DFT results

Task: estimate the DFT (PBEsol) result for tetragonal BaPdIrSi₂ (space group I4̄m2).
Answer: cell volume per atom 20.2 Å^3/atom

Task: estimate the DFT (PBEsol) result for trigonal Sc₃NiZn₂ (space group P3̄m1).
Answer: DOS within ~0.2 eV of EF 0.698 states/eV per atom

Q: What does HSE06+D3 give for orthorhombic antimony selenide (space group Pnma) (+1.5% shear strain between [001] and [010])?
A: The mean nearest-neighbour distance is 2.620 Å, the shortest Se–neighbor distance in the first coordination shell is 2.580 Å and the distance from Se to its farthest first-shell neighbor is 2.788 Å.

Task: estimate the DFT (PBEsol) result for orthorhombic Ni₃PtAg₅ (space group Imm2) (spins alternating (100) planes) (remark: doubtful: a label or description may not fit the structure that was computed).
Answer: cell volume per atom 14.4 Å^3/atom

Q: What does r2SCAN meta-GGA give for tetragonal MgCd₄STe₄ (space group I4̄m2)?
A: The bulk elastic modulus is 43 GPa.

Q: What does PET-MAD-S 1.6 (machine-learned potential) give for InHgGaF6 (space group P312)?
A: The second-order elastic constant C44 is 8.27 GPa, the ν_VRH is 0.443, the polycrystalline longitudinal elastic wave velocity vl is 2.764 km/s, the shear sound speed (polycrystalline) is 0.882 km/s and the Debye temperature ΘD from the average sound velocity is 115.9 K.

Task: estimate the TM result for tetragonal GaAl₄N₂P₃ (space group I4̄m2) (+0.5% uniaxial strain along [001]).
Answer: cell volume per atom 15.6 Å^3/atom

Q: What does DFT-LDA give for cubic TaCoNiTi (space group F4̄3m) (remark: doubtful)?
A: The E_form is -0.26 eV atom⁻¹.

Q: What does HSE06 hybrid DFT give for Sr2InBi5 (space group I4/mmm)?
A: The cell volume per atom is 31.5 Å^3/atom.

Task: estimate the r2SCAN meta-GGA result for HfGeSi2O8 (space group P3) (+1.6% biaxial strain in the (0001) plane).
Answer: a-axis length 5.364 Å, unit cell dimension c 9.208 Å, ρ 3.150 g/cm³, mean nearest-neighbour distance 1.650 Å, shortest Hf–neighbor distance in the first coordination shell 1.924 Å and distance from Hf to its farthest first-shell neighbor 1.934 Å

Task: estimate the rev-vdW-DF2 result for trigonal Zr₃TeS₅ (space group P31m).
Answer: calculated Eg (direct) 0.933 eV

Task: estimate the DFT-LDA result for tetragonal CuY₂PSe₂ (space group I4̄m2).
Answer: E_form -1.02 eV atom⁻¹

Q: What does HSE06+D3(BJ) give for C4H12F4O2Se2Sn2 (space group P-1)?
A: The calculated Eg (direct) is 5.017 eV.

Q: What does HSE12+SOC give for MoWCo4Ni2 (space group Cmmm) (+2.4% biaxial strain in the (010) plane, other dimensions held)?
A: The calculated band gap is 0.00 eV.

Q: What does DFT (PBEsol) give for AuAgPd6In4 (space group P3m1)?
A: The cell volume per atom is 16.7 Å^3/atom.

Task: estimate the rMS-RPBEl result for tetragonal Ti₅Co₄Al (space group P4/mmm).
Answer: calculated band gap 0.00 eV

Task: estimate the MS2 result for trigonal TlMgSbBr₆ (space group P3̄1m) (remark: doubtful).
Answer: hole eff. mass (directional harmonic avg.) 1.565 m_e

Q: What does r2SCAN meta-GGA give for monoclinic AlSiGe₂C₃N (space group Pm)?
A: The calculated Eg (direct) is 3.474 eV.

Q: What does GW (G0W0 from r2SCAN) give for hexagonal Ge₃SiC₄ (space group P6̄m2) (-1% uniaxial strain along [11-20])?
A: The calculated band gap is 2.20 eV.

Task: estimate the HSE06 hybrid DFT result for trigonal LaPtSbO₆ (space group P312).
Answer: calculated band gap 4.21 eV

Q: What does rVV10 give for trigonal Nb₂Sn₂S₇Se (space group P3m1)?
A: The bulk elastic modulus is 41 GPa.

Task: estimate the HSEsol result for orthorhombic PbAg₂AlSe₄ (space group I222).
Answer: DOS within ~0.2 eV of EF 0.232 states/eV per atom

Task: estimate the AM05 result for K2CdSnBr6 (space group R3).
Answer: Debye temperature ΘD from the average sound velocity 135.4 K

Q: What does DFT (PBEsol) give for orthorhombic Ta₄Ga₃Al (space group Pmm2) (+0.5% uniaxial strain along [001])?
A: The DOS within ~0.2 eV of EF is 0.237 states/eV per atom, the strain energy Es is 0.298 meV atom⁻¹ and the uniaxial stress σ (positive in tension) is 1.108 GPa.